Simulation summary

PBEsol (partly with r2SCAN force constants) + T-matrix and Boltzmann transport run on 4H-silicon carbide in P63mc, interstitial Co (Co_i), 4H stacking, charge +1, 2 unpaired electrons, free carriers not scattering phonons, defect concentration 1×10²⁰ /cm³ (remark: the same calculation in r2SCAN missed its lab check on dopants that give free carriers; the defect's scattering is probably a little low; leaves out scattering by the defect's spin or reorientation) finished: phonon thermal conductivity normal to the c-axis at 300 K = 187 W/mK, phonon thermal conductivity parallel to the c-axis at T = 300 K = 164 W/mK